With r2SCAN+rVV10, we obtain for a freestanding MgO thin film with (110) surfaces and 10 cation layers derived from the Fm-3m rocksalt structure (2×2 cell, with 1 × (O replaced by 2 Cl) on each face per 50 Å² cell) (remark: not checked against measurements) a surface stress f$_{xx}$ (x along the 5.92 Å cell edge, tensile > 0) of -2.40 N/m, a tension-positive surface stress at right angles to the cell's 5.92 Å side of 0.13 N/m and a magnitude of the surface stress f$_{xy}$ (x along the 5.92 Å cell edge) of 0.03 N/m.
With DFT (r2SCAN), we obtain for an O atom (bonded to 3 Ga and 1 Zn; to 2 Ga and 1 Zn without the defect; 3.50 Å from the defect) at an O vacancy holding two H (charge 0; as two H on metals; the missing O was bonded to 2 Ga and 2 Zn; nearest metals Ga at 1.9 Å, Zn at 2.3 Å, Zn at 2.7 Å, Zn at 3.0 Å and Ga at 3.0 Å) in amorphous GaZnO_x (Ga/Zn = 1/1) (remark: not checked against measurements; a learned potential made the glass; with the core hole its sign may differ) an O 1s binding energy shift in the initial-state approximation, relative to the O mean in the pristine film of 0.54 eV and an initial-state ΔBE(O 1s) vs. the same atom without the defect of 0.46 eV.
Calculations on the asymmetric (1 3 $\bar{3}$)/(2 0 $\bar{3}$) interface between two C54 TiSi$_2$ grains misoriented by 103° (with a the shortest axis and c the longest) with r2SCAN + Landauer transport (remark: this method missed its lab check on pure metals' clean boundaries; a form of nearly equal energy has another resistance) yield a specific resistance of 1.44 fΩ m², a mean electron reflectivity of 47.3 % and a G/A (Landauer) of 0.3275 ×10¹⁵ S/m².
Calculations on atomic H adsorbed on Al/Sc-terminated Al3Sc(111) precovered with 6.9 H per nm² (2.03 nm² cell) with rev-vdW-DF2 (remark: the search may have missed a lower arrangement of the layer) yield a q$_{Bader}$(ads) of -0.82 e, a ΔWF on adsorption of -0.01 eV and a highest adsorbate normal-mode frequency (harmonic approximation) of 1014 cm⁻¹.
Calculations on the formation of [Cu(CH$_4$N$_2$O)(H$_2$O)$_5$]²⁺ from [Cu(H$_2$O)$_6$]²⁺ and CH$_4$N$_2$O in aqueous solution with release of H$_2$O (ligand, in any protonation state: urea) with PBE0-D3(BJ)/SMD//B3LYP-D4 with no outer waters (remark: the same calculation in ωB97M-V/SMD missed its lab check; the method's mean absolute error on like measurements is 8.8 log units) yield a log10 of the association constant at 25 °C of 2.8.
With DFT (r2SCAN), we obtain for an O atom (bonded to 1 Ga and 2 Zn; 3.61 Å from the defect) at an O vacancy (charge +2; the missing O was bonded to 1 In, 1 Ga and 1 Zn; nearest metals Zn at 2.3 Å, In at 2.6 Å, Ga at 2.7 Å, Zn at 3.2 Å and In at 3.4 Å) in amorphous InGaZnO4 (remark: not checked against measurements; a learned potential made the glass; without the cell's charged background, about 0.2 eV higher per unit of positive charge; with the core hole its sign may differ) an O 1s binding energy shift in the initial-state approximation, relative to the O mean in the pristine film of -0.43 eV and an initial-state ΔBE(O 1s) vs. the same atom without the defect of -0.23 eV.
Calculations on a Si dangling bond (backed by two Si and one O) with added H near the interface of HfO2/SiO2 on Si(001) (model 2) (0.6 Å into the Si from interface 4, the lower (001) face of Si against SiO2) with hybrid DFT (HSE06) (remark: one site in one model; a lower structure may be missing; this method missed its lab check) yield an E$_{bind}$ of H (isolated-atom reference, positive = stable against loss of the atom), same charge 0 with and without the atom of 3.64 eV, a BE relative to gas-phase atomic H (E$_F$ − E$_V$ = 0 in Si, positive = favorable binding) of 3.45 eV, an E$_b$ vs. free H atom (E$_F$ at Si midgap, positive if bound) of 3.64 eV and a binding energy E$_b$ with respect to a free H atom (E$_F$ at the Si CBM, E$_b$ > 0 if bound) of 3.64 eV.
With vdW-DF2, we obtain for Hf(NMe2)4 adsorbed on Mo(110), with half a layer of O in threefold hollows (2×1) (coverage 0.89 per nm², intact) (remark: partly dissociated, with a bond stretched by over 18%; at best metastable, as a reacted form is lower in r2SCAN+rVV10) a shortest Hf_ads–O_surf bond distance of 2.26 angstrom.
With DD-r2SCAN, we obtain for H at an interstitial site in diamond (carbon) (in its lowest form at each charge) an E(1+/0) - E$_{VBM}$ of 1.58 eV, a linear pressure coefficient of ε(+1/0) − E$_{VBM}$ of 8 meV/GPa and a d[E$_C$ − ε(+1/0)]/dP of -2 meV/GPa.
Calculations on SiMe3F adsorbed on bare Si(100), with buckled dimers (p(2×2)) (coverage 0.85 per nm², intact) with HSE06-D3//r2SCAN+rVV10 (remark: the same calculation in r2SCAN+rVV10 missed its lab check; at best metastable, as a reacted form is lower in r2SCAN+rVV10) yield an E$_{ads}$ (negative for stable adsorption) of -0.76 eV.
With transition-state theory on PBEsol with r2SCAN+rVV10's prefactor, we obtain for an Ir self-adatom on Ir(100) (remark: the same calculation in r2SCAN+rVV10 missed its lab check on barriers) a site-to-site jump frequency per path along the easiest direction at 25 °C of 3.6e-09 s⁻¹, a site-to-site jump frequency per path along the easiest direction at 100 °C of 5.3e-05 s⁻¹, a site-to-site jump frequency per path along the easiest direction at 250 °C of 3.0 s⁻¹ and a site-to-site jump frequency per path along the easiest direction at 400 °C of 1300 s⁻¹.
With HISS, we obtain for a substitutional fluorine impurity (F_O) in an amorphous oxide of In and Zn in the atomic ratio 5:1 (at an O site originally bonded to In at 2.04 Å, In at 2.06 Å, In at 2.08 Å) (remark: a learned potential made the glass; not checked against measurements; one site in one model; the ion has left its site, so it's more like an interstitial near a neutral vacancy; a lower form of another sort isn't counted) an E$_{CBM}$ - E(1+/1-) of -0.57 eV.
Calculations on La,Si-codoped polar orthorhombic (Pca2_1) Hf$_{0.5}$Zr$_{0.5}$O$_2$ with La on 12.5% and Si on 6.25% of the cation sites and compensating vacancies on 3.12% of the O sites (stress-free, one quasi-random Hf13Zr13La4Si2O62 cell, single domain, axis 1 the long one and 3 along the polarization as counted from fluorite) with r2SCAN+rVV10 (remark: not checked against measurements) yield a stiffness coefficient C44 of 59 GPa, a stiffness coefficient C55 of 49 GPa and a stiffness coefficient C66 of 54 GPa.
Calculations on AlMe3 adsorbed on hydroxylated monoclinic HfO2(001), with 7.6 bridging OH per nm² (coverage 0.95 per nm², intact) with r2SCAN+rVV10 yield a deformation energy of the substrate of 0.52 eV, an adsorbate deformation energy of 0.72 eV, an interaction energy between the deformed adsorbate and the deformed surface of -3.05 eV and an E$_{ads}$,nl (nonlocal dispersion part of the adsorption energy) of -0.44 eV.
With RPBE//r2SCAN+rVV10, we obtain for the etch step (*O)3Si(CH3) + HCl(g) → (*O)2SiCl(CH3) + *OH (HCl breaking the Si-O back bond) on α-cristobalite SiO2(101) with 4.9 single silanols per nm² (1.63 nm² cell) (remark: r2SCAN+rVV10 missed its lab check on barriers) an activation energy from the adsorbed state of 1.89 eV, a transition-state energy relative to the separated reactants of 1.79 eV and a reverse barrier height of 1.19 eV.
Calculations on gaseous ZrCl3(OMe) (name: trichloro(methoxo)zirconium) with ωB97M-V without VV10//ωB97X-D3(BJ) (remark: not checked against measurements) yield an α$_{iso}$ (static, electronic) of 15.0 Å3.
With r2SCAN+rVV10, we obtain for TiO$_2$:Mg (rutile, 1 Mg_Ti + 1 V_O in 12 f.u.) (lowest arrangement found, stress-free, space group Pm, the ideal rutile cell's axes a ≤ b) (remark: this method missed its lab check; the cell is polar, so this may be a frozen ferroelectric's response; undoped rutile TiO2 comes out much too soft) a soft TO mode frequency for E ∥ a of 80 cm⁻¹, a polar soft-mode frequency ω$_{SM}$ along b of 80 cm⁻¹, a soft-mode frequency (E ∥ c) of 42 cm⁻¹, a soft-mode dielectric strength normalised to the sum over all polar phonons (E ∥ a) of 0.12, a soft-mode fraction of the ionic dielectric constant along b of 0.12 and a fraction of the c-axis ionic permittivity due to the soft mode of 0.35.
Calculations on Al$_{0.75}$Sc$_{0.25}$N (wurtzite), Zn content 8.33% and Ti content 8.33% of cation sites (stress-free, one quasi-random Al28Sc12Ti4Zn4N48 cell, single domain) with hybrid DFT (HSE06) (remark: not checked against measurements) yield a piezoelectric tensor element e33 of 2.39 C m⁻², a piezoelectric tensor element e31 of -0.63 C m⁻², a piezoelectric tensor element e15 of -0.22 C m⁻² and a piezoelectric stress constant e$_{31}$,f of a clamped thin film of -2.07 C m⁻².
With rev-vdW-DF2, we obtain for adsorbed Hf(NH$_3$)Br$_4$ on Hf/N-terminated HfN(100) (remark: the program warned about an electronic state) a q$_{Bader}$(ads) of -0.89 e, an adsorption-induced work function shift Δφ for a surface area of 1.03 nm² per adsorbate of -0.25 eV and a highest adsorbate normal-mode frequency (harmonic approximation) of 3454 cm⁻¹.
Calculations on the Mo$_2$N(001) slab (β phase, Mo/N termination) with Mo(OH) adsorbed with rev-vdW-DF2 (remark: this method missed its lab check) yield a formation energy (reference species: Mo(s), H$_2$O(g), H$_2$(g)) of 0.32 eV.
With optB88-vdW//rev-vdW-DF2, we obtain for surface-bound SiHCl$_3$ on (210)-oriented TiSi (silicon termination, axial lengths b < c < a) (remark: the same calculation in rev-vdW-DF2 missed its lab check on binding energies; some starts fell apart, so it may be short-lived) a ΔG$_{ads}$ (harmonic approximation, 200 °C, 10 Pa) of -0.15 eV, a ΔG$_{ads}$ (harmonic approximation, 300 °C, 10 Pa) of 0.11 eV and a ΔG$_{ads}$ (harmonic approximation, 400 °C, 10 Pa) of 0.36 eV.
Calculations on MoO2Cl2 adsorbed on a full inhibitor layer of aniline (bound by aniline → C6H6N* + ½ H2; 2.0 per nm²), less one molecule per cell, on bare W(110) (1.48 nm² cell) with optB88-vdW//r2SCAN+rVV10 (remark: not checked against measurements) yield a molecular adsorption energy (negative if bound) of -4.53 eV.
Calculations on the reaction BCl3 → BCl2* + Cl* on amorphous Al$_2$O$_3$ surface with an OH density of 7.2 nm⁻² (1.11 nm² cell) with r2SCAN+rVV10 (remark: not checked against measurements; one patch of a glass that a learned potential made; other bonds change too; the slab has a lower form) yield a reaction energy from the separated reactants to the adsorbed products of -1.59 eV.
With r2SCAN-D4//PBE0-D3(BJ), we obtain for the gas-phase reaction Bi(OiPr)3 + H2O → Bi(OH)(OiPr)2 + iPrOH (remark: not checked against measurements; the saddle lies below the separated products; the barrier from the reactants' complex may be much higher) a H$_{TS}$ − ΣH(separated reactants) at 298 K, one step of 1.8 kJ/mol.